crystal	case	theory	remark	result
bare NiAl(110) surface	Al atom (bonded to 3 C, and to 2 Ni and Al of the surface) of intact adsorbed AlMe3, at a coverage of 1.08/nm²	r²SCAN+rVV10	-	distance from Al to its nearest bonded C neighbour 1.98 Å; longest Al–C bond length 2.19 Å; closest Al–Ni contact distance to the surface 2.61 Å; Al-Ni bond length to surface (max) 2.82 Å; Al–Al bond distance to the substrate surface 2.70 Å; vertical position with respect to the top non-H surface atom prior to adsorption 2.2 Å
low-cristobalite SiO2 (101) facet terminated by single silanols at 4.9/nm²	Al atom (in C4H10Al; bonded to 2 C, and to 2 O of the surface) of the adsorbed product of the step O-H* + AlEt3 → O-AlEt2* + C2H6, at a coverage of 0.61/nm²	r²SCAN+rVV10	the product may have lower forms	distance from Al to its nearest bonded C neighbour 1.96 Å; longest Al–C bond length 1.97 Å; closest Al–O contact distance to the surface 1.75 Å; Al-O bond length to surface (max) 2.01 Å; vertical position with respect to the top non-H surface atom prior to adsorption 0.9 Å
amorphous InGaZnO4 with 6.9 OH per nm²	Al atom (in C4H10Al; bonded to 2 C, and to 2 O of the surface) of reacted AlEt3 (split into C4H10Al (on O) and C2H5 (on Ga)), coverage 0.86 per nm²	r²SCAN+rVV10	one small patch, and a learned potential made the glass; the surface is metastable, as it has a lower form; other products may be lower	distance from Al to its nearest bonded C neighbour 1.97 Å; longest Al–C bond length 2.01 Å; closest Al–O contact distance to the surface 1.81 Å; Al-O bond length to surface (max) 1.83 Å; vertical position with respect to the top non-H surface atom prior to adsorption -0.4 Å
amorphous Ta2O5 bearing 4.7 OH groups per square nanometer	Al atom (in C2H6Al; bonded to 2 C, and to 2 O of the surface) of the adsorbed product of the step O-H* + AlMe3 → O-AlMe2* + CH4, at a coverage of 0.79/nm²	r²SCAN+rVV10	one small patch, and a learned potential made the glass; the surface is metastable, as it has a lower form; the product may have lower forms	distance from Al to its nearest bonded C neighbour 1.96 Å; longest Al–C bond length 1.97 Å; closest Al–O contact distance to the surface 1.81 Å; Al-O bond length to surface (max) 1.88 Å; vertical position with respect to the top non-H surface atom prior to adsorption -0.6 Å
β-Si3N4(0001) with 6.0 NH2 and 6.0 NH per nm²	Al atom (bonded to 3 C, and to N of the surface) of intact adsorbed AlMe3, coverage 0.67 per nm²	r²SCAN+rVV10	-	distance from Al to its nearest bonded C neighbour 1.98 Å; longest Al–C bond length 1.99 Å; Al–N bond length to the surface 2.03 Å; vertical position with respect to the top non-H surface atom prior to adsorption 2.0 Å
bare C54-phase TiSi2(001)	Al atom (bonded to 3 C, and to Si and 2 Ti of the surface) of intact adsorbed AlMe3, at a coverage of 0.64/nm²	r²SCAN+rVV10	the thin slab distorts; the surface is metastable, as it has a lower form; a bond of the surface opens	distance from Al to its nearest bonded C neighbour 2.08 Å; longest Al–C bond length 2.12 Å; Al–Si bond length to the surface 2.58 Å; closest Al–Ti contact distance to the surface 2.93 Å; Al-Ti bond length to surface (max) 3.00 Å; vertical position with respect to the top non-H surface atom prior to adsorption 1.4 Å
clean Mo(110) surface	Al atom (in C4H10Al; bonded to 2 C, and to 4 Mo of the surface) of reacted AlEt3 (split into C4H10Al (on Mo) and C2H5 (on Mo)), at a coverage of 0.89/nm²	r²SCAN+rVV10	other products may be lower	distance from Al to its nearest bonded C neighbour 1.98 Å; longest Al–C bond length 2.09 Å; closest Al–Mo contact distance to the surface 2.64 Å; Al-Mo bond length to surface (max) 3.06 Å; vertical position with respect to the top non-H surface atom prior to adsorption 2.2 Å
amorphous HfO2 bearing 6.7 OH groups per square nanometer	Al atom (bonded to 2 C and Cl, and to O of the surface) of intact adsorbed AlMe2Cl, at a coverage of 0.84/nm²	r²SCAN+rVV10	one small patch, and a learned potential made the glass	distance from Al to its nearest bonded C neighbour 1.95 Å; longest Al–C bond length 1.96 Å; bonded Al–Cl distance 2.26 Å; Al–O bond length to the surface 1.83 Å; vertical position with respect to the top non-H surface atom prior to adsorption 0.4 Å
Si0.5Ge0.5(100)-(2×1), with one H on each dimer atom	Al atom (in C2H6Al; bonded to 2 C, and to Ge of the surface) of reacted AlMe3 (split into C2H6Al (on Ge) and CH3 (on Si)), coverage 0.82 per nm²	r²SCAN+rVV10	one random arrangement of the alloy; other products may be lower	distance from Al to its nearest bonded C neighbour 1.95 Å; longest Al–C bond length 1.96 Å; Al–Ge bond length to the surface 2.49 Å; vertical position with respect to the top non-H surface atom prior to adsorption 2.2 Å
gaseous triisobutylaluminium (Al(iBu)3)	Al atom (bonded to 3 C), one molecule in free space	r²SCAN+rVV10	-	distance from Al to its nearest bonded C neighbour 1.96 Å; longest Al–C bond length 1.97 Å
bare amorphous Al2O3	Al atom (in C2H6Al; bonded to 2 C, and to 2 O of the surface) of reacted AlMe2Cl (split into C2H6Al (on Al and O) and Cl (on Al)), coverage 0.90 per nm²	r²SCAN+rVV10	one small patch, and a learned potential made the glass; other products may be lower	distance from Al to its nearest bonded C neighbour 1.93 Å; longest Al–C bond length 2.07 Å; closest Al–O contact distance to the surface 1.81 Å; Al-O bond length to surface (max) 1.83 Å; vertical position with respect to the top non-H surface atom prior to adsorption 1.2 Å
OH-covered 4H-SiC (0001) face (one OH per topmost silicon atom)	Al atom (bonded to 2 C and Cl, and to O of the surface) of intact adsorbed AlMe2Cl, at a coverage of 1.02/nm²	r²SCAN+rVV10	an idealized termination	distance from Al to its nearest bonded C neighbour 1.95 Å; longest Al–C bond length 1.96 Å; bonded Al–Cl distance 2.20 Å; Al–O bond length to the surface 2.00 Å; vertical position with respect to the top non-H surface atom prior to adsorption 2.0 Å
clean NiSi(010) slab (Miller indices referred to the Pnma cell with b shortest)	Al atom (in C4H10Al; bonded to 2 C, and to 2 Ni of the surface) of reacted AlEt3 (split into C4H10Al (on Ni) and C2H5 (on Si)), at a coverage of 0.89/nm²	r²SCAN+rVV10	the thin slab distorts; the surface is metastable, as it has a lower form; other products may be lower	distance from Al to its nearest bonded C neighbour 1.97 Å; longest Al–C bond length 2.13 Å; closest Al–Ni contact distance to the surface 2.32 Å; Al-Ni bond length to surface (max) 2.46 Å; vertical position with respect to the top non-H surface atom prior to adsorption 1.8 Å
Ir(111), with a quarter layer of O in fcc hollows (2×2)	Al atom (in C4H10Al; bonded to 2 C, and to O and 2 Ir of the surface) of reacted AlEt3 (split into C4H10Al (on Ir and O) and C2H5 (on O)), coverage 0.98 per nm²	r²SCAN+rVV10	other products may be lower	distance from Al to its nearest bonded C neighbour 1.96 Å; longest Al–C bond length 2.25 Å; Al–O bond length to the surface 1.79 Å; closest Al–Ir contact distance to the surface 2.46 Å; Al-Ir bond length to surface (max) 2.62 Å; vertical position with respect to the top non-H surface atom prior to adsorption 0.9 Å
clean, distorted cubic TaN(100) surface	Al atom (bonded to 3 C, and to N of the surface) of intact adsorbed AlMe3, at a coverage of 0.65/nm²	r²SCAN+rVV10	the thin slab distorts; the surface is metastable, as it has a lower form	distance from Al to its nearest bonded C neighbour 1.97 Å; longest Al–C bond length 2.04 Å; Al–N bond length to the surface 1.91 Å; vertical position with respect to the top non-H surface atom prior to adsorption 1.4 Å